Task: estimate the HSE06-D3(BJ)//r2SCAN+rVV10 result for the reaction O-Zr(NMe2)3* + N2H4 → O-Zr(NMe2)2(NHNH2)* + HNMe2 (co-reactant's ligand exchange; following O-H* + Zr(NMe2)4 → O-Zr(NMe2)3* + HNMe2; the grafted Zr is bonded to one O and one OH of the surface) on hydroxylated α-cristobalite SiO2(101) (single silanols, 4.9 OH/nm²) (1.63 nm² cell) (remark: the starting surface has a lower form).
Answer: computed band gap of the thin slab before the reaction step (surface states included) 4.57 eV, energy of the slab's highest occupied state with respect to vacuum prior to reaction -5.62 eV, slab LUMO energy relative to vacuum before the reaction step -1.05 eV and computed band gap E_g of the thin slab with surface states at the transition-state geometry 4.23 eV

Q: What does r2SCAN+rVV10 give for the reaction Si-H* + Ta(NtBu)(NEt2)3 → Si-Ta(NtBu)(NEt2)2* + HNEt2 (ligand exchange on a hydrogen-ended surface) on dimerized silicon (100)-(2×1) with one Si–H bond per dimer atom (1.18 nm² cell) (remark: crowded by its periodic images; its k-points omit Γ, so the gap may be too wide)?
A: The computed band gap E_g of the thin slab with surface states at the transition-state geometry is 1.60 eV.